First-principles data

[HSE06] NbIrCo4 (F-43m), neutral C at an interstitial site (C_i), 24-atom supercell, referenced to the pure elements (remark: doubtful: it includes the strain energy of another functional's geometry): E_f = 1.4 eV